Relaxed structures from a DFT study of Ir(CH2CHCH) adsorbed on Al/Ir-terminated IrAl(110) precovered with 5.9 Al(CH3) per nm²

They can include metastable forms and reference structures, such as a clean host or a free molecule. Learned potentials proposed many of the starting structures, and made any amorphous part.

A slab (Al38C9H22Ir33), relaxed in rev-vdW-DF2 with the first 32 atoms held:
102
Lattice="10.4141 0 0 -3.4714 9.8185 0 0 0 25" pbc="T T F"
Ir 0.868 1.227 6
Al 3.471 1.227 6
Ir 6.075 1.227 6
Al 8.678 1.227 6
Al 0 3.682 6
Ir 2.603 3.682 6
Al 5.207 3.682 6
Ir 7.81 3.682 6
Ir -0.868 6.136 6
Al 1.736 6.136 6
Ir 4.339 6.136 6
Al 6.943 6.136 6
Al -1.736 8.591 6
Ir 0.868 8.591 6
Al 3.471 8.591 6
Ir 6.075 8.591 6
Al 0 0 8.126
Ir 2.603 0 8.126
Al 5.207 0 8.126
Ir 7.81 0 8.126
Ir -0.868 2.455 8.126
Al 1.736 2.455 8.126
Ir 4.339 2.455 8.126
Al 6.943 2.455 8.126
Al -1.736 4.909 8.126
Ir 0.868 4.909 8.126
Al 3.471 4.909 8.126
Ir 6.075 4.909 8.126
Ir -2.603 7.364 8.126
Al 0 7.364 8.126
Ir 2.603 7.364 8.126
Al 5.207 7.364 8.126
Ir 0.888 1.212 10.233
Ir 2.618 3.659 10.232
Al 5.208 3.683 10.248
Ir 7.801 3.7 10.243
Ir 4.35 6.128 10.229
Ir 0.841 8.613 10.243
Al 3.476 8.603 10.246
Al 3.474 1.218 10.254
Ir 6.073 1.236 10.253
Al 8.677 1.241 10.256
Al 0.004 3.717 10.277
Ir -0.875 6.135 10.259
Al 1.726 6.135 10.271
Al 6.941 6.132 10.262
Al -1.738 8.574 10.262
Ir 6.07 8.585 10.254
Ir 9.532 2.446 12.335
Al 3.409 4.879 12.323
Ir 2.613 7.469 12.283
Al 5.219 0.006 12.425
Al 10.407 0.002 12.356
Ir 4.314 2.421 12.439
Al 1.637 2.49 12.353
Al 6.939 2.477 12.409
Ir 6.087 4.877 12.383
Ir 0.876 5.019 12.437
Al 0.053 7.37 12.445
Ir 7.817 0.044 12.453
Al -1.698 4.873 12.519
Ir 7.821 7.33 12.452
Al 5.241 7.424 12.464
Ir -0.887 9.803 12.479
C 1.974 4.877 14.25
Ir 4.157 6.045 14.31
Al 8.827 1.339 14.354
Al 3.29 1.359 14.392
Al -1.801 8.547 14.409
Al 5.152 3.728 14.496
Al 3.549 8.491 14.46
H 2.221 3.882 14.648
Al 6.673 6.192 14.556
C 2.192 5.901 15.238
H 1.596 6.815 15.201
H 8.146 4.418 15.668
H -1.461 5.972 15.845
C 7.97 5.48 15.904
H 5.857 0.417 15.978
C 2.683 9.184 16.106
C 2.769 1.79 16.244
H 6.891 2.745 16.158
C 5.839 3.055 16.234
C 9.146 1.263 16.291
H 1.67 1.772 16.314
C 3.198 5.741 16.264
C -1.886 8.561 16.377
H 1.778 8.61 16.366
H 9.73 0.361 16.537
H 3.1 2.795 16.536
H -0.691 2.144 16.614
H 5.285 2.214 16.668
H 3.409 4.751 16.673
H -2.705 7.927 16.746
H -0.95 8.15 16.793
H -2.019 9.564 16.792
H 8.223 1.222 16.885
H 7.626 5.53 16.949
H 3.173 1.082 16.983
H 5.806 3.884 16.958
H 3.289 6.544 16.998
H 3.352 9.147 16.982

A slab (Al38C9H22Ir33), relaxed in rev-vdW-DF2 with the first 32 atoms held:
102
Lattice="10.4141 0 0 -3.4714 9.8185 0 0 0 25" pbc="T T F"
Ir 0.868 1.227 6
Al 3.471 1.227 6
Ir 6.075 1.227 6
Al 8.678 1.227 6
Al 0 3.682 6
Ir 2.603 3.682 6
Al 5.207 3.682 6
Ir 7.81 3.682 6
Ir -0.868 6.136 6
Al 1.736 6.136 6
Ir 4.339 6.136 6
Al 6.943 6.136 6
Al -1.736 8.591 6
Ir 0.868 8.591 6
Al 3.471 8.591 6
Ir 6.075 8.591 6
Al 0 0 8.126
Ir 2.603 0 8.126
Al 5.207 0 8.126
Ir 7.81 0 8.126
Ir -0.868 2.455 8.126
Al 1.736 2.455 8.126
Ir 4.339 2.455 8.126
Al 6.943 2.455 8.126
Al -1.736 4.909 8.126
Ir 0.868 4.909 8.126
Al 3.471 4.909 8.126
Ir 6.075 4.909 8.126
Ir -2.603 7.364 8.126
Al 0 7.364 8.126
Ir 2.603 7.364 8.126
Al 5.207 7.364 8.126
Ir 0.862 1.234 10.248
Al 5.214 3.679 10.239
Ir 7.838 3.671 10.248
Ir 4.313 6.15 10.226
Ir 0.898 8.578 10.242
Al 3.474 8.593 10.249
Ir 6.069 8.59 10.241
Al 3.48 1.229 10.256
Ir 6.087 1.222 10.259
Al 8.688 1.231 10.257
Al -0.004 3.681 10.265
Ir 2.592 3.681 10.264
Ir -0.868 6.13 10.26
Al 1.723 6.13 10.254
Al 6.963 6.139 10.256
Al -1.73 8.588 10.262
Ir 2.7 0.016 12.329
Ir 6.056 4.884 12.302
Al 5.233 7.284 12.349
Al 6.955 9.751 12.333
Al 5.214 0.013 12.419
Al 1.782 2.463 12.402
Al 6.958 2.46 12.409
Ir 9.516 2.48 12.439
Al 3.459 4.917 12.373
Al -0.062 7.415 12.366
Ir 4.38 2.479 12.451
Ir 0.833 4.927 12.483
Al 8.614 4.906 12.512
Ir -2.59 7.344 12.451
Ir 2.601 7.355 12.464
Ir 4.331 9.8 12.453
Ir 0.895 1.024 14.31
Al 5.254 3.905 14.336
C 7.186 7.691 14.345
Al 3.428 1.279 14.446
Al 1.467 6.31 14.396
Al 3.619 8.491 14.396
Al 8.758 1.177 14.478
Al 0.368 3.455 14.488
H 6.381 7.011 14.681
H -0.832 8.855 15.22
C -2.967 8.648 15.344
C -1.728 9.383 15.572
C 4.25 1.158 16.246
C 5.113 4.38 16.241
C 0.897 6.829 16.206
H 6.762 8.641 16.2
H 5.281 1.528 16.278
C 8.078 1.663 16.278
H 7.964 2.759 16.33
H -0.163 6.556 16.332
H 0.981 7.919 16.322
C 3.856 8.228 16.335
H 5.493 5.405 16.379
C 0.446 3.673 16.466
H 4.249 0.129 16.636
H 7.121 1.205 16.556
H 4.067 4.351 16.593
H 3.843 7.156 16.588
H -1.614 9.743 16.602
H 4.807 8.65 16.689
H 1.417 4.089 16.777
H 0.345 2.684 16.937
H 5.693 3.715 16.897
H -0.345 4.323 16.87
H 3.054 8.714 16.91
H 8.812 1.383 17.05
H 3.664 1.766 16.957
H 1.467 6.364 17.021

A slab (Al38C9H22Ir33), relaxed in rev-vdW-DF2 with the first 32 atoms held:
102
Lattice="10.4141 0 0 -3.4714 9.8185 0 0 0 25" pbc="T T F"
Ir 0.868 1.227 6
Al 3.471 1.227 6
Ir 6.075 1.227 6
Al 8.678 1.227 6
Al 0 3.682 6
Ir 2.603 3.682 6
Al 5.207 3.682 6
Ir 7.81 3.682 6
Ir -0.868 6.136 6
Al 1.736 6.136 6
Ir 4.339 6.136 6
Al 6.943 6.136 6
Al -1.736 8.591 6
Ir 0.868 8.591 6
Al 3.471 8.591 6
Ir 6.075 8.591 6
Al 0 0 8.126
Ir 2.603 0 8.126
Al 5.207 0 8.126
Ir 7.81 0 8.126
Ir -0.868 2.455 8.126
Al 1.736 2.455 8.126
Ir 4.339 2.455 8.126
Al 6.943 2.455 8.126
Al -1.736 4.909 8.126
Ir 0.868 4.909 8.126
Al 3.471 4.909 8.126
Ir 6.075 4.909 8.126
Ir -2.603 7.364 8.126
Al 0 7.364 8.126
Ir 2.603 7.364 8.126
Al 5.207 7.364 8.126
Ir 0.884 1.21 10.232
Ir 2.616 3.656 10.226
Ir 7.802 3.703 10.247
Ir 4.352 6.129 10.228
Ir 0.842 8.616 10.23
Al 3.475 8.608 10.246
Al 3.474 1.22 10.252
Ir 6.075 1.239 10.253
Al 8.678 1.24 10.26
Al 0.001 3.714 10.277
Al 5.215 3.689 10.257
Ir -0.883 6.136 10.259
Al 1.725 6.133 10.266
Al 6.945 6.136 10.272
Al -1.743 8.573 10.268
Ir 6.073 8.584 10.263
Ir 9.535 2.442 12.336
Al 3.397 4.857 12.299
Ir 2.607 7.468 12.277
Al 5.223 0.004 12.426
Ir 4.321 2.422 12.434
Al 1.638 2.477 12.357
Al 6.943 2.477 12.413
Ir 6.103 4.891 12.403
Ir 0.859 5.005 12.431
Al 0.069 7.362 12.376
Al 5.213 7.414 12.437
Al -3.462 9.807 12.385
Ir 7.82 0.046 12.467
Al -1.707 4.869 12.547
Ir 7.819 7.334 12.505
Ir -0.878 9.808 12.461
C 1.95 4.841 14.24
Ir 4.082 6.02 14.276
Al 3.313 1.344 14.386
Al 8.86 1.332 14.363
Al -1.513 8.396 14.412
Al 5.184 3.752 14.483
Al 3.571 8.473 14.465
H 2.197 3.837 14.619
Al 6.534 6.378 14.598
C 2.171 5.84 15.258
H 1.573 6.753 15.279
H 5.58 0.063 16.105
H 6.175 1.917 16.067
C 6.051 3.007 16.099
H 7.053 3.455 16.198
C 3.205 5.613 16.245
C -0.776 8.18 16.221
C 2.873 9.098 16.213
C 9.357 1.248 16.262
C 2.931 1.61 16.303
H 0.184 8.706 16.303
H -0.238 1.962 16.447
H -0.597 7.11 16.405
H 9.711 0.239 16.539
H 2.798 2.677 16.533
C 7.185 6.187 16.463
H 1.999 1.097 16.584
H 3.393 4.598 16.604
H 8.158 5.688 16.588
H 2.412 8.274 16.778
H 3.672 9.515 16.845
H 8.528 1.504 16.938
H 3.732 1.229 16.953
H 5.502 3.249 17.023
H 6.42 5.598 16.989
H 3.354 6.374 17.013
H 7.241 7.162 16.971
H -1.428 8.55 17.025

A slab (Al38C9H22Ir33), relaxed in rev-vdW-DF2 with the first 32 atoms held:
102
Lattice="10.4141 0 0 -3.4714 9.8185 0 0 0 25" pbc="T T F"
Ir 0.868 1.227 6
Al 3.471 1.227 6
Ir 6.075 1.227 6
Al 8.678 1.227 6
Al 0 3.682 6
Ir 2.603 3.682 6
Al 5.207 3.682 6
Ir 7.81 3.682 6
Ir -0.868 6.136 6
Al 1.736 6.136 6
Ir 4.339 6.136 6
Al 6.943 6.136 6
Al -1.736 8.591 6
Ir 0.868 8.591 6
Al 3.471 8.591 6
Ir 6.075 8.591 6
Al 0 0 8.126
Ir 2.603 0 8.126
Al 5.207 0 8.126
Ir 7.81 0 8.126
Ir -0.868 2.455 8.126
Al 1.736 2.455 8.126
Ir 4.339 2.455 8.126
Al 6.943 2.455 8.126
Al -1.736 4.909 8.126
Ir 0.868 4.909 8.126
Al 3.471 4.909 8.126
Ir 6.075 4.909 8.126
Ir -2.603 7.364 8.126
Al 0 7.364 8.126
Ir 2.603 7.364 8.126
Al 5.207 7.364 8.126
Ir 0.85 1.247 10.236
Ir 6.073 1.223 10.23
Al 1.745 6.136 10.247
Ir 4.364 6.126 10.229
Ir 0.87 8.598 10.215
Al 3.479 8.607 10.246
Al 3.474 1.225 10.25
Al 8.666 1.221 10.277
Al 0.006 3.682 10.274
Ir 2.579 3.691 10.25
Al 5.203 3.665 10.267
Ir 7.81 3.677 10.253
Ir -0.869 6.135 10.253
Al 6.936 6.135 10.272
Al -1.742 8.597 10.255
Ir 6.09 8.573 10.252
Ir 4.328 2.461 12.326
Ir 2.599 7.337 12.3
Ir -0.912 9.774 12.334
Ir 7.843 0.006 12.353
Al 10.396 0.006 12.392
Al -1.732 4.905 12.354
Al 3.487 4.893 12.383
Ir 6.057 4.933 12.441
Al 0.014 7.38 12.351
Al 1.803 2.401 12.471
Ir -0.82 2.473 12.453
Al 6.979 2.516 12.47
Ir 0.886 4.927 12.502
Al 5.143 7.407 12.482
Ir 7.797 7.352 12.493
Al 1.687 9.746 12.51
Ir 6.069 1.265 14.383
Al -0.037 3.706 14.414
Al 7 6.024 14.404
Al 1.85 6.377 14.359
Al -1.588 8.686 14.374
Al 8.554 1.112 14.464
Al 5.063 3.51 14.481
H 0.379 0.797 15.761
C 4.619 1.502 15.819
H 3.542 1.695 15.771
H 4.278 5.576 15.911
C 9.731 0.582 15.965
C 4.224 4.481 15.994
H 3.158 4.2 16.069
H 6.157 9.312 16.114
C 1.934 6.902 16.248
C 7.221 5.753 16.34
C -1.374 8.593 16.327
C 6.695 0.686 16.408
C -0.114 3.824 16.375
H 2.959 7.259 16.436
H 1.269 7.763 16.404
H 7.02 4.705 16.611
H -0.708 7.767 16.613
H 3.759 9.564 16.6
C 5.243 0.685 16.698
H -0.063 4.869 16.713
H 8.239 6.001 16.667
H -0.936 9.528 16.706
H 0.735 3.285 16.829
H -1.038 3.383 16.778
H -2.333 8.437 16.837
H 9.492 1.056 16.929
H 7.216 1.52 16.897
H 6.523 6.38 16.918
H 4.683 4.199 16.955
H 1.701 6.128 16.991
H 4.762 0.019 17.429

A slab (Al38C9H22Ir33), relaxed in rev-vdW-DF2 with the first 32 atoms held:
102
Lattice="10.4141 0 0 -3.4714 9.8185 0 0 0 25" pbc="T T F"
Ir 0.868 1.227 6
Al 3.471 1.227 6
Ir 6.075 1.227 6
Al 8.678 1.227 6
Al 0 3.682 6
Ir 2.603 3.682 6
Al 5.207 3.682 6
Ir 7.81 3.682 6
Ir -0.868 6.136 6
Al 1.736 6.136 6
Ir 4.339 6.136 6
Al 6.943 6.136 6
Al -1.736 8.591 6
Ir 0.868 8.591 6
Al 3.471 8.591 6
Ir 6.075 8.591 6
Al 0 0 8.126
Ir 2.603 0 8.126
Al 5.207 0 8.126
Ir 7.81 0 8.126
Ir -0.868 2.455 8.126
Al 1.736 2.455 8.126
Ir 4.339 2.455 8.126
Al 6.943 2.455 8.126
Al -1.736 4.909 8.126
Ir 0.868 4.909 8.126
Al 3.471 4.909 8.126
Ir 6.075 4.909 8.126
Ir -2.603 7.364 8.126
Al 0 7.364 8.126
Ir 2.603 7.364 8.126
Al 5.207 7.364 8.126
Ir 6.059 1.238 10.244
Ir 2.634 3.659 10.247
Ir -0.881 6.149 10.236
Al 1.743 6.138 10.235
Al 6.961 6.125 10.241
Al -1.73 8.603 10.247
Al 3.468 8.583 10.243
Ir 6.095 8.572 10.231
Ir 0.859 1.236 10.274
Al 3.468 1.228 10.255
Al 8.688 1.222 10.262
Al 0.006 3.676 10.257
Al 5.223 3.669 10.251
Ir 7.823 3.676 10.271
Ir 4.353 6.122 10.26
Ir 0.875 8.591 10.268
Ir 0.911 4.964 12.312
Al 5.201 7.353 12.34
Ir 4.289 9.745 12.343
Al 7.029 2.365 12.364
Al 1.783 2.579 12.433
Al -1.646 4.91 12.429
Al 3.51 4.886 12.373
Ir -2.571 7.343 12.44
Al 0.014 7.361 12.401
Al 6.829 9.722 12.383
Ir -0.822 9.807 12.404
Al 1.729 9.808 12.405
Ir 4.39 2.447 12.501
Ir -0.851 2.492 12.47
Ir 6.122 4.894 12.458
Ir 2.614 7.332 12.482
Ir 0.836 1.119 14.27
Al 5.515 3.508 14.4
Al 1.75 5.92 14.356
Al 6.829 6.257 14.376
Al 3.511 8.666 14.366
Al 3.318 1.311 14.525
C -0.716 2.665 14.505
Al -1.707 8.619 14.496
H -0.247 3.567 14.919
H 8.726 0.841 15.242
C 9.503 1.585 15.433
H -0.801 6.642 15.964
C -0.816 7.742 16.047
H 0.23 8.085 16.119
C 6.305 3.272 16.191
H 7.255 3.827 16.248
C 2.059 5.451 16.244
H 6.539 2.207 16.336
C 6.483 6.581 16.292
C 3.463 8.743 16.335
C 3.846 1.2 16.434
C 0.137 1.3 16.363
H 3.09 5.067 16.354
H 6.437 7.662 16.499
H 4.878 0.893 16.644
H 1.375 4.644 16.555
H 5.529 6.133 16.61
H 2.423 8.698 16.695
H 3.915 9.662 16.739
H 0.734 2.118 16.779
H 3.994 7.888 16.778
H 3.164 0.498 16.936
H 3.696 2.186 16.905
H 7.275 6.158 16.929
H 1.942 6.286 16.948
H 0.055 0.417 17.002
H 5.672 3.59 17.032
H -1.294 7.99 17.009

A slab (Al38C6H18Ir32), relaxed in rev-vdW-DF2 with the first 32 atoms held:
94
Lattice="10.4141 0 0 -3.4714 9.8185 0 0 0 25" pbc="T T F"
Ir 0.868 1.227 6
Al 3.471 1.227 6
Ir 6.075 1.227 6
Al 8.678 1.227 6
Al 0 3.682 6
Ir 2.603 3.682 6
Al 5.207 3.682 6
Ir 7.81 3.682 6
Ir -0.868 6.136 6
Al 1.736 6.136 6
Ir 4.339 6.136 6
Al 6.943 6.136 6
Al -1.736 8.591 6
Ir 0.868 8.591 6
Al 3.471 8.591 6
Ir 6.075 8.591 6
Al 0 0 8.126
Ir 2.603 0 8.126
Al 5.207 0 8.126
Ir 7.81 0 8.126
Ir -0.868 2.455 8.126
Al 1.736 2.455 8.126
Ir 4.339 2.455 8.126
Al 6.943 2.455 8.126
Al -1.736 4.909 8.126
Ir 0.868 4.909 8.126
Al 3.471 4.909 8.126
Ir 6.075 4.909 8.126
Ir -2.603 7.364 8.126
Al 0 7.364 8.126
Ir 2.603 7.364 8.126
Al 5.207 7.364 8.126
Ir 0.915 1.191 10.248
Al 3.472 1.228 10.247
Ir 6.054 1.247 10.249
Al 8.699 1.248 10.247
Al -0.021 3.662 10.247
Ir 2.624 3.663 10.249
Al 5.206 3.681 10.247
Ir 7.763 3.719 10.249
Al 6.943 6.137 10.249
Al -1.736 8.59 10.249
Ir -0.899 6.147 10.253
Al 1.731 6.13 10.254
Ir 4.341 6.132 10.264
Ir 0.866 8.596 10.264
Al 3.475 8.598 10.254
Ir 6.106 8.581 10.252
Ir -0.868 2.455 12.282
Ir 0.89 4.942 12.344
Al 0.017 7.341 12.341
Al 5.189 7.388 12.341
Ir 4.316 9.787 12.343
Al 5.208 0.011 12.38
Al 7.037 2.392 12.399
Al 1.64 2.518 12.398
Al 3.47 4.899 12.381
Ir 2.593 0.009 12.485
Al 10.342 0.056 12.483
Ir 4.339 2.455 12.477
Al -1.664 4.854 12.483
Ir 6.085 4.901 12.485
Ir -2.604 7.364 12.481
Ir 2.603 7.364 12.495
Al 3.246 1.394 14.401
Al 5.429 3.517 14.402
Al 1.68 5.977 14.363
Al 6.762 6.26 14.402
Al -1.557 8.47 14.403
Al 3.525 8.753 14.363
C 2.803 1.721 16.293
C 5.862 3.196 16.296
C 1.793 5.743 16.313
C 6.333 6.551 16.305
C -1.136 8.185 16.308
C 3.406 8.993 16.312
H 1.777 1.379 16.498
H 5.819 2.119 16.518
H 2.844 2.8 16.509
H 6.888 3.538 16.507
H 5.334 6.151 16.542
H -0.138 8.586 16.547
H 1.129 4.928 16.639
H 2.824 5.472 16.602
H -1.137 7.113 16.557
H 6.333 7.624 16.55
H 2.375 9.267 16.596
H 4.07 9.809 16.637
H 1.529 6.651 16.875
H 3.667 8.087 16.878
H 3.475 1.214 17.002
H 5.187 3.707 16.999
H 7.049 6.058 16.98
H -1.855 8.68 16.978
